First-principles data

At the LAK on r2SCAN geometries level, an O atom (bonded to 1 In and 2 Ga; 3.95 Å from the defect) at interstitial H (charge -1; as a hydroxyl; nearest metals In at 2.4 Å, Ga at 2.4 Å, Ga at 2.5 Å, Ga at 2.8 Å and Ga at 3.1 Å) in amorphous In-Ga oxide (In:Ga = 1:1) (remark: such values missed their lab check; a learned potential made the glass; it may ionize in a larger cell; metals trap two of the electrons, and in HSE06 such forms are almost never as stable as charge +1) shows a nuclear quadrupole coupling constant C_Q of ¹⁷O of -4.16 MHz.
At the PBEsol on HSE06 geometries level, Li<sub>Al</sub> in AlN (aluminium nitride) (charge -1, spin 1/2, about C3v symmetry, nucleus: Al with 4 N at 1.89 to 1.91 Å, 2.83 Å from the atom with the most spin) (remark: the isotropic part lacks core polarization) shows an isotropic component of the aluminum-27 hyperfine interaction of 5.73 MHz and a ²⁷Al dipolar hyperfine coupling b (A<sub>∥</sub> = a<sub>iso</sub> + 2b) of 0.43 MHz.
According to HSE06 + transition-state theory with r2SCAN prefactors, O-site vacancy in amorphous quaternary In–Ga–Zn–O, In:Ga:Zn = 3:1:2 (168-atom model no. 3) (remark: a learned potential made the glass; not checked against measurements; corrected for the glass's own relaxation) has an Arrhenius pre-exponential of the diffusivity as log10(D<sub>0</sub> in cm²/s), q = +2, T = 100–400 °C of -1.5.
At the harmonic transition-state theory on r2SCAN+rVV10//rev-vdW-DF2 level, the reaction Co(iPr-dad)2* → Co(iPr-dad)* + iPr-dad* on Co/Si-terminated CoSi(100) precovered with 0.6 iPr-dad per nm² (1.56 nm² cell, iPr-dad: 1,4-diisopropyl-1,4-diazabutadiene) (remark: the same calculation in rev-vdW-DF2 missed its lab check on clean surfaces' barriers; the energy of spin polarization is rev-vdW-DF2's; close to its periodic image, so may depend on the cell's size; a lower path may have been missed; only an estimate, as no saddle converged; the slab's lower magnetic state isn't used; may be too fast, as any rise to the separated fragments isn't counted; may be off by tenths of an eV, from the treatment of spin) shows a log10 of the forward rate coefficient in s⁻¹ at 200 °C of -5.8, a log10 of the forward rate coefficient in s⁻¹ at 300 °C of -2.7 and a log10 of the forward rate coefficient in s⁻¹ at 400 °C of -0.5.
At the PBEsol with a finer k-mesh on r2SCAN+rVV10 geometries level, the Pt/o-ZrO<sub>2</sub>/Pt stack in short circuit ((001)-oriented Pca2_1 film, (111)-oriented metal) (thickness 8 cation planes, fcc-Pt strained in plane to the ferroelectric, atomically sharp interfaces, monodomain, polarization with respect to the cubic fluorite phase) (remark: the same calculation in HSE06 missed its lab check; the electrode is strained by up to 5.3%; an electrode reconstructed) shows a hole Schottky barrier height with polarization pointing toward the interface of 1.25 eV.
At the r2SCAN meta-GGA level, Sb on Al's site at the Al core of the 30° Shockley partial in AlSb (F-43m) (Burgers vector 1/6⟨112⟩, line along ⟨110⟩, glide plane (111), core structure: glide set, with its core atoms paired along the line, one defect per 17.5 Å of line) (remark: this method missed its lab check in Si) shows a defect–dislocation binding energy for q = 0, positive for attraction of 0.83 eV.
At the r2SCAN meta-GGA level, an H atom (neighbours In at 1.77 Å (which has 4 O), In at 2.41 Å (3 O); nearest O at 2.43 and 2.69 Å) at an O vacancy with one H 2.8 Å away (charge -1; as H on metal; the missing O was bonded to 3 In; the metals nearest to the vacant site are In at 1.4 Å, Zn at 2.0 Å, Zn at 2.4 Å, In at 2.5 Å and Zn at 3.2 Å) in In-Zn-O in the amorphous phase (In:Zn at. ratio 2:1) (remark: such values missed their lab check, which had only other elements; a learned potential made the glass; the structure isn't a minimum in HSE06; it may ionize in a larger cell; metals trap two of the electrons, and in HSE06 such forms are almost never as stable as charge +1) shows a ²H quadrupolar coupling constant (C_Q) of 0.048 MHz and an asymmetry parameter of the nuclear quadrupole interaction of 0.21.
According to r2SCAN+rVV10, a C atom (bonded to 3 H and N; C-N 1.45 Å) of intact adsorbed Zr(NMe2)4 on hydroxylated (-111) face of monoclinic-phase ZrO<sub>2</sub> bearing 4.5 bridging OH groups per square nanometer (adsorbate coverage of 0.75 per nm²) (remark: a bond of the surface opens) has a shortest C–H bond length of 1.10 Å, a maximum bond distance r<sub>max</sub>(C–H) of 1.11 Å and a height above the topmost non-hydrogen atom of the adsorbate-free surface of 3.9 Å.
At the r2SCAN + Kubo-Greenwood on PBEsol geometries level, randomly distributed substitutional Cu on Ta sites in Ta (elemental tantalum) (Im-3m) (defect-to-lattice-site ratio 6.0:100, frozen ions, orientationally averaged) shows a residual resistivity ρ<sub>0</sub> of 28.1 μΩ cm and a residual resistivity per unit defect concentration of 4.7 μΩ cm per % of sites.
At the r2SCAN on HSE06 geometries level, the N<sub>O</sub>–N<sub>O</sub> pair in α-quartz germanium(IV) oxide (charge +1, spin 1/2, about C1 symmetry, nucleus: O with 2 Ge at 1.73 to 1.75 Å, 2.72 Å from the atom with the most spin) (remark: in a test radical the isotropic part was over 25% off the all-electron value) shows a ¹⁷O Fermi contact term of -22.6 MHz and an electron–nuclear dipolar coupling constant T for ¹⁷O (A∥ = A<sub>iso</sub> + 2T) of -2.18 MHz.
According to rev-vdW-DF2, MoO2I2 adsorbed on Mo(110) precovered with 10.7 CO per nm² (1.12 nm² cell) (remark: the layer rearranges into a higher form than its reference, and a lower one may exist) has a d<sub>min</sub>(Mo_ads-Mo_surf) of 2.65 Å, a shortest interfacial I–Mo bond, adsorbate I to surface Mo of 2.79 Å, a shortest interfacial O–Mo bond, adsorbate O to surface Mo of 2.05 Å, a length of the longest Mo-I bond within the adsorbed species of 3.06 Å and a length of the longest Mo-O bond within the adsorbed species of 2.11 Å.
According to HSE06 on r2SCAN geometries, an O atom (bonded to 3 Ga; 2.37 Å from the defect) at interstitial H (charge -1; as H on metal; nearest metals Ga at 1.5 Å, Ga at 2.7 Å, Ga at 2.8 Å, Ga at 2.9 Å and Ga at 3.1 Å) in In-Ga-O in the amorphous phase (In:Ga at. ratio 1:5) (remark: such values missed their lab check; a learned potential made the glass; usually not the lowest form at this charge) has a nuclear quadrupole coupling constant C_Q of ¹⁷O of 5.59 MHz.
At the rev-vdW-DF2 level, the reaction Ru(CH2CHCHCH2)(PhEt)* → Ru(CH2CHCHCH)(PhEt)* + H* on Ru(0001) precovered with 7.5 CO per nm² (1.59 nm² cell, PhEt: ethylbenzene) (remark: this method missed its lab check on clean surfaces' barriers; an adsorbate's ring lies on the surface, and has nearly left its metal; an adsorbed state may be short-lived) shows a barrier height from the adsorbed reactant to the transition state of 0.49 eV.
At the HSE06 on r2SCAN+rVV10 geometries level, wurtzite AlN with Si on 6.25% of the cation sites and compensating vacancies on 2.08% of the cation sites ((0001) film at +3% biaxial strain, one quasi-random Al44Si3N48 cell, lowest unconstrained path found for polarization reversal in 48 formula units) shows a calculated energy band gap (at the transition state) of 3.97 eV.
According to r2SCAN+rVV10, an F atom (in F3W; bonded to W; one of 2 alike) of the adsorbed product of the step WF5* → WF4* + F* (earlier: WF6 dissociates at its bond to F) on bare β-Si3N4(0001) (coverage 0.67 per nm²) (remark: the surface is metastable, as it has a lower form; the product may have lower forms) has a r(F-W) of 1.87 Å and a height above the topmost non-hydrogen atom of the adsorbate-free surface of 2.1 Å.
According to r2SCAN meta-GGA, the recoil ejection of HfF(OH) from the surface of amorphous HfO2 with 6.7 OH per nm², then modified (added HF: 1.7 per nm²) (kick along the outward normal to the group HfF(OH) as a whole, which has 4 Hf-O bonds to the surface and whose Hf lies 2.06 Å below the highest atom, 1.19 nm² cell at 0 K) (remark: a learned potential made the glass) has a mean partial charge from Bader analysis on the oxygen attached to it before momentum transfer of -1.33 e.
According to DD-r2SCAN, the Mo<sub>In</sub>–H<sub>i</sub> pair in c-diindium trioxide (In sublattice position coordinated by 6 O atoms, mean separation 2.19 Å, total spin magnetization 1 μB (charge state +3), 2 μB (charge state +2)) (remark: a lower electronic state was found; the pair isn't bound at some charges; the host also self-traps holes; such values missed their lab check) has a 0 K emission peak width (FWHM) for capture of a VBM hole by the +2 charge state of 0.50 eV.
According to r2SCAN meta-GGA, the Na<sub>Cd</sub>–H<sub>i</sub> pair in CdTe (cadmium(II) telluride) (charge 0, C3v symmetry, local vibrational mode: the 2nd highest of 4, a bend or wag of H across its bond to Te, 2-fold degenerate) has a mode kinetic energy fraction on the defect H of 0.98.
According to HSE06 hybrid DFT, the Al<sub>Si</sub>–Cl<sub>C</sub> pair in 4H-carborundum (4H polytype, charge -1, spin 1/2, on the hexagonal site of C and the quasi-cubic site of Si, about C1 symmetry, nucleus: Si with 3 C at 1.83 to 1.84 Å, 1 Cl at 2.47 Å and 1 Si at 2.63 Å, with the most spin) has an integrated spin magnetization in the atom's Voronoi volume of 0.324 electrons, a N<sub>s</sub>↑ − N<sub>s</sub>↓ in the atom's PAW sphere of 0.016 electrons, a p-orbital spin population in the atom's PAW sphere of 0.132 electrons and a d-orbital spin population in the atom's PAW sphere of 0.017 electrons.
At the r2SCAN+rVV10 level, the reaction O-H* + O-Al(acac)2* → (O)2Al(acac)* + Hacac (later ligand exchange; following O-H* + Al(acac)3 → O-Al(acac)2* + Hacac; the grafted Al is bonded to one O of the surface) on amorphous SiO<sub>2</sub> surface with 4.1 OH groups per square nanometer (1.45 nm² surface cell) (remark: not checked against measurements; one patch of a glass that a learned potential made) shows a reaction energy, separated-product limit, at the best site found of 1.67 eV.
At the r2SCAN with HSE06 band edges level, B<sub>In</sub> in InAl<sub>3</sub>As<sub>4</sub> (indium aluminum arsenide) (P-43m) (alloy with ordered site occupancies, growth conditions best suited to forming the defect, μ_B − μ_B(elemental) = -0.24 eV, μ_In − μ_In(elemental) = -0.78 eV) (remark: not checked against measurements) shows an E<sub>form</sub> at the VBM (q = 0) of 1.23 eV and a formation energy (E<sub>F</sub> = E<sub>g</sub>/2) of 1.23 eV.
According to HSE06 on r2SCAN geometries, an extra Zn atom in amorphous GeO2 (charge +2, Fermi level at mid-gap, mean over cells' lowest sites) (remark: not checked against measurements; a learned potential made the glass) has a solution energy (atomic Zn reference) of -2.39 eV.
At the RPBE//rev-vdW-DF2 level, the decomposition of Si<sub>3</sub>H<sub>8</sub>* to SiH<sub>3</sub>SiH<sub>2</sub>SiH<sub>2</sub>* + H* over silicon-terminated TaSi<sub>2</sub>(10-12) with preadsorbed chlorine (9.2 atoms/nm²) (1.53 nm² surface supercell) (remark: the layer has a lower arrangement that the search missed; the surface itself rearranges; the layer rearranges into a higher form than its reference, and a lower one may exist; may include a further rebuilding of the surface; the layer is metastable; getting through the layer probably has a higher barrier; the top lies below the separated reactants or products) shows a transition-state energy relative to the gas-phase reactant of 2.21 eV.
At the LAK with a full core hole on r2SCAN geometries level, an O atom (neighbours Ga at 1.82 Å (which has 4 O), Zn at 1.95 Å (4 O), Ga at 1.96 Å (3 O); 3.04 Å from the defect) at an O vacancy (charge 0; the missing O was bonded to 1 In and 2 Ga; nearest metals Ga at 1.5 Å, In at 1.7 Å, Ga at 2.5 Å, Zn at 3.3 Å and In at 3.4 Å) in a-InGaZnO<sub>4</sub> at a low density of 5.53 g/cm³ (broadening width 1 eV, energies corrected to reproduce the experimental peak in ZnO) (remark: such values missed their lab check; a learned potential made the glass) shows an oxygen K-edge XAS onset (0.25 Mb cross-section threshold) of 532.00 eV, an O K-edge XAS centroid (528–548 eV) of 538.84 eV, an O K-edge XANES peak energy (peak 1 of 3) of 535.6 eV, an O K-edge photoabsorption peak location (no. 2 of 3) of 540.7 eV and an O K-edge XANES peak position (peak 3 of 3) of 545.3 eV.